crystal	case	theory	remark	result
methylated a-SiO2 (SiOCH model) with 2.8 Si-CH3 and 1.4 OH per nm²	reaction O-H* + Ru(tmm)(CO)3 → O-Ru(CO)3(tmm·H)* (Ru(tmm)(CO)3 = tricarbonyl(trimethylenemethane)ruthenium) at a full inhibitor layer of butyltrihydroxysilane (bound by Si(nBu)(OH)3 → SiC4H11O3* + H*; 2.8 per nm²), less one molecule per cell,, supercell area 1.45 nm², p_gas = 10 Pa	transition-state theory on optB88-vdW//r2SCAN+rVV10	not checked against measurements; a higher saddle may lie on the way; a surface atom is drawn up, over an unknown barrier; an unconfirmed saddle; one patch of a glass that a learned potential made; the slab may have a lower form; with estimated vibrations	Arrhenius activation energy of the reaction from the adsorbed state at 250 °C 1.71 eV; decadic logarithm of the rate coefficient in s⁻¹ for reaction out of the adsorbed state at 250 °C -3.4; decadic logarithm of the reverse reaction rate constant, k in s⁻¹, at 250 °C 2.4; log10 of the site-normalised forward rate (s⁻¹) at 250 °C, reverse step neglected -8.2
amorphous Al2O3 with 7.2 OH per nm²	reaction [C2H5O]* + MoO2Cl2 → Cl* + [C2H5O]MoO2Cl at a full inhibitor layer of ethanol (bound by EtOH + OH* → C2H5O* + H2O; 5.4 per nm²), 1.11 nm² cell, gas at 10 Pa	transition-state theory on HSE06-D3(BJ)//r2SCAN+rVV10	not checked against measurements; an unconfirmed saddle; one patch of a glass that a learned potential made; the slab has a lower form; with estimated vibrations	Arrhenius activation energy of the reaction from the adsorbed state at 400 °C 0.38 eV; decadic logarithm of the rate coefficient in s⁻¹ for reaction out of the adsorbed state at 400 °C 10.4; decadic logarithm of the reverse reaction rate constant, k in s⁻¹, at 400 °C 10.7; log10 of the reactive sticking coefficient at 400 °C -0.9
clean TiN(100) surface	reaction Ru(tmm)(CO)3 → Ru(tmm)(CO)2* + CO* (Ru(tmm)(CO)3 = tricarbonyl(trimethylenemethane)ruthenium) at a full inhibitor layer of acetylacetone (enol) (bound by Hacac → C5H7O2* + ½ H2; 3.4 per nm²), supercell area 1.78 nm², p_gas = 10 Pa	transition-state theory on r2SCAN+rVV10	not checked against measurements; from a constrained structure, not a true saddle; its electronic state is in doubt; with estimated vibrations	Arrhenius activation energy of the reaction from the adsorbed state at 250 °C 3.12 eV; base-10 logarithm of the Arrhenius A factor for reaction from the adsorbed precursor state in s⁻¹ at 250 °C 11.3; decadic logarithm of the rate coefficient in s⁻¹ for reaction out of the adsorbed state at 250 °C -18.8
clean (110) facet of W	reaction Hf(OiPr)4 → C12H27HfO4* + H* (by C-H scission; Hf(OiPr)4 = tetraisopropoxohafnium) at a full inhibitor layer of acetylacetone (enol) (bound by Hacac → C5H7O2* + ½ H2; 2.7 per nm²), supercell area 1.48 nm², p_gas = 10 Pa	transition-state theory on r2SCAN+rVV10	not checked against measurements; with estimated vibrations	Arrhenius activation energy of the reaction from the adsorbed state at 250 °C 1.98 eV; base-10 logarithm of the Arrhenius A factor for reaction from the adsorbed precursor state in s⁻¹ at 250 °C 9.6; decadic logarithm of the rate coefficient in s⁻¹ for reaction out of the adsorbed state at 250 °C -9.4; decadic logarithm of the reverse reaction rate constant, k in s⁻¹, at 250 °C 5.6; log10 of the reactive sticking coefficient at 250 °C -21.4
a-HfO2 with an OH site density of 6.7 sites/nm²	reaction Hf(NMe2)4 → HfC8H24N4(H)* (in which the surface's O-H bond parts, with what it took from the surface in brackets; Hf(NMe2)4 = tetrakis(dimethylamido)hafnium) at a full inhibitor layer of butylamine (bound by BuNH2 + OH* → C4H10N* + H2O; 4.2 per nm²), supercell area 1.19 nm², p_gas = 10 Pa	transition-state theory on ωB97M-V//r2SCAN+rVV10	not checked against measurements; an unconfirmed saddle; one patch of a glass that a learned potential made; with estimated vibrations	Arrhenius activation energy of the reaction from the adsorbed state at 250 °C 0.90 eV; decadic logarithm of the rate coefficient in s⁻¹ for reaction out of the adsorbed state at 250 °C 1.2; log10 of the site-normalised forward rate (s⁻¹) at 250 °C, reverse step neglected -9.6
clean (0001) facet of Ru	reaction Hf(NMe2)4 → C8H23HfN4* + H* (by C-H scission; Hf(NMe2)4 = tetrakis(dimethylamido)hafnium) at a full inhibitor layer of isopropanol (bound by iPrOH → C3H7O* + ½ H2; 3.8 per nm²), less one molecule per cell,, supercell area 1.57 nm², p_gas = 10 Pa	transition-state theory on r2SCAN+rVV10	not checked against measurements; the inhibitors move aside, over an unknown barrier; with estimated vibrations	Arrhenius activation energy of the reaction from the adsorbed state at 250 °C 0.71 eV; base-10 logarithm of the Arrhenius A factor for reaction from the adsorbed precursor state in s⁻¹ at 250 °C 13.1; decadic logarithm of the rate coefficient in s⁻¹ for reaction out of the adsorbed state at 250 °C 6.3; log10 of the reactive sticking coefficient at 250 °C -5.1
a-TiO2 with an OH site density of 4.1 sites/nm²	reaction O-H* + hexyne → O-(hexyne·H)* (hexyne = 3-hexyne), supercell area 1.46 nm², p_gas = 10 Pa	transition-state theory on rev-vdW-DF2//r2SCAN+rVV10	this method missed its lab check on sticking probabilities; one patch of a glass that a learned potential made; the saddle may be that of another motion	Arrhenius activation energy of the reaction from the adsorbed state at 250 °C 0.87 eV; decadic logarithm of the rate coefficient in s⁻¹ for reaction out of the adsorbed state at 250 °C 3.2; decadic logarithm of the reverse reaction rate constant, k in s⁻¹, at 250 °C 2.7; log10 of the site-normalised forward rate (s⁻¹) at 250 °C, reverse step neglected -2.4
bare Mo(110)	reaction C4H7O* + H2O → butanal + OH* at a full inhibitor layer of butanal (bound by butanal → C4H7O* + ½ H2; 5.9 per nm²), 1.54 nm² cell, gas at 10 Pa	transition-state theory on rev-vdW-DF2//r2SCAN+rVV10	r2SCAN+rVV10 missed its lab check on layers' densities and losses; a higher saddle may lie on the way; the reference surface relaxed to a lower form	Arrhenius activation energy of the reaction from the adsorbed state at 250 °C 0.44 eV; decadic logarithm of the rate coefficient in s⁻¹ for reaction out of the adsorbed state at 250 °C 6.5; decadic logarithm of the reverse reaction rate constant, k in s⁻¹, at 250 °C 3.9; log10 of the reactive sticking coefficient at 250 °C -8.7
a-Si3N4 with 4.3 NH2/nm² and 4.3 NH/nm²	reaction N-H* + Ru(EtCp)(dmpd) → N-Ru(dmpd)* + EtCpH (Ru(EtCp)(dmpd) = (2,4-dimethylpentadienyl)(ethylcyclopentadienyl)ruthenium) at a full inhibitor layer of acetic acid (bound by AcOH + NH2* → C2H3O2* + NH3; 4.3 per nm²), less one molecule per cell,, supercell area 1.16 nm², p_gas = 10 Pa	transition-state theory on HSE06-D3(BJ)//r2SCAN+rVV10	not checked against measurements; a spectator ligand has slipped on or left its metal; its edge-sharing tetrahedra may be unusually reactive; one patch of a glass that a learned potential made; the slab has a lower form; with estimated vibrations	Arrhenius activation energy of the reaction from the adsorbed state at 250 °C 3.18 eV; decadic logarithm of the rate coefficient in s⁻¹ for reaction out of the adsorbed state at 250 °C -18.2; decadic logarithm of the reverse reaction rate constant, k in s⁻¹, at 250 °C 10.3; log10 of the reactive sticking coefficient at 250 °C -27.9
clean (111) facet of Cu	reaction Ru(EtCp)2 → C14H17Ru* + H* (by C-H scission; Ru(EtCp)2 = bis(ethylcyclopentadienyl)ruthenium) at a full inhibitor layer of methanethiol (bound by MeSH → CH3S* + ½ H2; 6.1 per nm²), less one molecule per cell,, supercell area 1.48 nm², p_gas = 10 Pa	transition-state theory on rev-vdW-DF2//r2SCAN+rVV10	not checked against measurements; an unconfirmed saddle; the inhibitors move aside, over an unknown barrier; with estimated vibrations	Arrhenius activation energy of the reaction from the adsorbed state at 250 °C 1.75 eV; decadic logarithm of the rate coefficient in s⁻¹ for reaction out of the adsorbed state at 250 °C -3.0; decadic logarithm of the reverse reaction rate constant, k in s⁻¹, at 250 °C 7.0; log10 of the reactive sticking coefficient at 250 °C -15.3
a-InGaZnO4 with an OH site density of 6.9 sites/nm²	reaction OH* + aniline → NHPh* + H2O, supercell area 1.16 nm², p_gas = 10 Pa	transition-state theory on rev-vdW-DF2//r2SCAN+rVV10	this method missed its lab check on sticking probabilities; one patch of a glass that a learned potential made; the slab has a lower form	Arrhenius activation energy of the reaction from the adsorbed state at 250 °C 0.56 eV; decadic logarithm of the rate coefficient in s⁻¹ for reaction out of the adsorbed state at 250 °C 8.0; decadic logarithm of the reverse reaction rate constant, k in s⁻¹, at 250 °C 12.0; log10 of the reactive sticking coefficient at 250 °C -4.9